single N-for-O substitution in a low-density model of amorphous InGaZnO4 at 5.24 g/cm³, on a threefold-coordinated O site with Ga (1.84, 1.84 Å) and Zn (2.04 Å) neighbors in the pristine host by HSE06 (remark: a learned potential made the glass; not checked against measurements, and a related check on crystals missed; the RPA puts such levels lower in energy; one site in one model) -> transition level below conduction band (+1/-1) 0.77 eV
chlorine-on-oxygen substitutional defect in amorphous indium-gallium-zinc oxide (In:Ga:Zn molar ratio of 2:1:1), fourfold O site in the pristine host, with Ga at 1.87 Å, Zn at 2.00 and 2.09 Å, and In at 2.06 Å by r2SCAN (remark: a learned potential made the glass; not checked against measurements; one site in one model; may include the glass's own relaxation; in a larger cell the conduction band may take its electrons) -> transition level below conduction band (+1/-1) -0.83 eV